Ti8C3O3N (R-3m) / DFT-r2SCAN / electric field gradient (EFG) V_zz at carbon nuclei 0.41 ×10²¹ V/m² / asymmetry parameter of the electric field gradient at C 0.29 / electric field gradient (EFG) V_zz at oxygen nuclei 0.89 ×10²¹ V/m² / asymmetry parameter of the electric field gradient at O 0.12 / O quadrupolar coupling magnitude 0.548 MHz / frequency of the uppermost O NQR line 0.164 MHz
BaBe2(BO3)F3 (No. 173) / DFT-r2SCAN / G-modulus 45.3 GPa / E-modulus 112 GPa / Poisson's ratio ν 0.23 / volumetric mass density 3.83 g/cm3 / bulk modulus B 55.0 GPa / A^U 2.5